Calculated properties

formula; symmetry; case; method; remark; ħω_p of the lowest plasmon (most conductive polarisation or polarisation average) [eV]
LiTe₃; Im-3m, No. 229; wavelength: 633, thickness: 10; r2SCAN+rVV10, for the best-conducting or the mean polarisation; -; 3.79
CuSc₆S₈; Fm-3m, No. 225; -; r2SCAN, for the best-conducting or the mean polarisation; above a zero of ε1 at 1.36 eV that is too damped to count; 11.53
Tm₃S₄; C2/m, No. 12; -; r2SCAN+rVV10, for the best-conducting or the mean polarisation; -; 1.73
In₂Sn₃Bi₂; Pnnm, No. 58; -; r2SCAN+rVV10, for the best-conducting or the mean polarisation; -; 13.22
Mg₁₇Cd₂₂Sb₅N₆; P4/mmm, No. 123; wavelength: 800, thickness: 10; r2SCAN, for the best-conducting or the mean polarisation; above a zero of ε1 at 3.10 eV that is too damped to count; 10.98
Co3GeSi5; P-3m1; -; r2SCAN, for the best-conducting or the mean polarisation; above a zero of ε1 at 1.89 eV that is too damped to count; 21.89
HfTa₆O₁₂; Imm2, No. 44; wavelength: 555, thickness: 200; r2SCAN, for the best-conducting or the mean polarisation; above a zero of ε1 at 0.82 eV that is too damped to count; 14.72
Tl₃TaS₂; R3m, No. 160; -; r2SCAN+rVV10, for the best-conducting or the mean polarisation; above a zero of ε1 at 4.73 eV that is too damped to count; 10.97
Li₇MgTe₂; R3m, No. 160; -; r2SCAN+rVV10, for the best-conducting or the mean polarisation; above a zero of ε1 at 2.15 eV that is too damped to count; 12.54
CaLaO₂; I4₁/amd, No. 141; -; r2SCAN, for the best-conducting or the mean polarisation; -; 2.38
Rh2P; Fm-3m; wavelength: 248, thickness: 10; r2SCAN, for the best-conducting or the mean polarisation; above a zero of ε1 at 1.85 eV that is too damped to count; 21.97
TmPd2Sn; Fm-3m; -; r2SCAN, for the best-conducting or the mean polarisation; above a zero of ε1 at 1.24 eV that is too damped to count; 13.08
Sc7Ti2TaN10; P2/m; -; r2SCAN, for the best-conducting or the mean polarisation; -; 1.95
Cs₂BaSb; F-43m, No. 216; -; r2SCAN, for the best-conducting or the mean polarisation; above a zero of ε1 at 1.34 eV that is too damped to count; 4.42
Ag₂AlO₂; P-3m1, No. 164; -; r2SCAN, for the best-conducting or the mean polarisation; above a zero of ε1 at 0.83 eV that is too damped to count; 22.65
Ca₄HoAl₁₅; R-3m, No. 166; wavelength: 532, thickness: 10; PBEsol, for the best-conducting or the mean polarisation; above a zero of ε1 at 0.97 eV that is too damped to count; 13.87
MgRuSn₄; I4/mcm, No. 140; -; r2SCAN, for the best-conducting or the mean polarisation; above a zero of ε1 at 0.60 eV that is too damped to count; 15.24
SrMgCoH₆; P4/nmm, No. 129; -; r2SCAN, for the best-conducting or the mean polarisation; above a zero of ε1 at 0.40 eV that is too damped to count; 13.72
LiMg₂SbP; Cm, No. 8; -; r2SCAN, for the best-conducting or the mean polarisation; -; 2.22
CuSeS; P2₁3, No. 198; -; r2SCAN+rVV10, for the best-conducting or the mean polarisation; above a zero of ε1 at 1.73 eV that is too damped to count; 20.42
CuZnSe₂; I-42d, No. 122; -; r2SCAN, for the best-conducting or the mean polarisation; -; 1.94
Ba3LaSi4; Pmm2; -; r2SCAN, for the best-conducting or the mean polarisation; above a zero of ε1 at 0.94 eV that is too damped to count; 11.32
ZnZr₆S₄; Cmcm, No. 63; -; r2SCAN, for the best-conducting or the mean polarisation; above a zero of ε1 at 4.05 eV that is too damped to count; 19.20
Ni₂Al₃Ge; Pn-3m, No. 224; -; r2SCAN, for the best-conducting or the mean polarisation; above a zero of ε1 at 1.93 eV that is too damped to count; 17.16